Simulation summary

Within HSE06 on r2SCAN geometries, a Zn atom (bonded to 4 O at 1.97 to 2.12 Å) in low-density a-InGaZnO4 model with ρ = 5.24 g·cm⁻³ (no defects, quench #6) (remark: such values missed their lab check; a learned potential made the glass) is found to have a quadrupole coupling C_Q of ⁶⁷Zn of 33.6 MHz.

Fe on Si's site in α-quartz SiO2 [P3221] (charge -1, spin 5/2, about C2 symmetry, nucleus: O with 2 Si at 1.60 to 1.63 Å, 4.03 Å from the atom with the most spin, mean of 2 alike) was studied in DD-PBE0 on HSE06 geometries, where its isotropic ¹⁷O hyperfine coupling a equals -0.22 MHz, its axial ¹⁷O hyperfine coupling b (A∥ = a + 2b) equals -0.20 MHz, its quadrupole coupling eQVzz/h of ¹⁷O equals -5.23 MHz and its net spin on the atom (in its Voronoi cell) equals 0.002 electrons.